r²SCAN run on rhombohedral Mg2Ir3Si(01-15) surface (#166) finished: work function = 4.3 eV
r²SCAN+rVV10 run on Cs3K (P63/mmc), (30-31) surface finished: work function = 2.1 eV
r²SCAN run on tetragonal V8N(001) surface (#136) finished: work function = 3.7 eV
r²SCAN run on cubic FeIr3(221) surface (#221) finished: work function = 5.0 eV
r²SCAN+rVV10 run on monoclinic Zr24P8H(001) surface (#3) finished: work function = 3.4 eV
r²SCAN run on AlB2-type HfB2(11-22) surface (#191) finished: work function = 3.9 eV; vs experiment: HfB2 (P6/mmm): work function 3.85 eV
r²SCAN run on NdNi2Sn2 (P4/nmm), (111) surface, no spin finished: work function = 4.0 eV
PBEsol run on hexagonal Ho5Tl4(10-10) surface (#193) finished: work function = 4.0 eV